| crystal | space group | system | measured | functional | remark | γ_surf [J m⁻²] |
|---|---|---|---|---|---|---|
| VMoN2(11-20) surface | P-6m2 | 7.1 Å film | - | DFT-PBE | - | 2.49 |
| CdZnSSe | P3m1 | (11-20) surface, 4.0 Å film | - | DFT-PBEsol | - | 0.26 |
| ordered Ga0.25Al0.75P0.25As0.75(010) surface | Cm | 4.0 Å film | - | PBEsol+D3(BJ) | doubtful: it includes the strain energy of another functional's geometry | 0.92 |
| alpha-elemental tantalum(111) surface | - | 16.3 Å film | Ta (Im-3m): mean surface energy 2.5 J/m² (at the melting point) | EAM (force field) | - | 2.53 |
| TiMo3C2N2(11-20) surface | P-3m1 | 5.7 Å film | - | MACE-MPA-0 (machine-learned potential) | - | 2.15 |
| Hf2CN | P-3m1 | (10-10) surface, 10.9 Å film | - | DFT (LDA) | - | 2.97 |
| TiAlO3(11-20) surface | R3c | 9.8 Å film | - | MACE-MPA-0 (machine-learned potential) | - | 1.20 |
| Sc3In2GaN6(010) surface | C2/m | 4.8 Å film | - | DFT-PBEsol | - | 2.26 |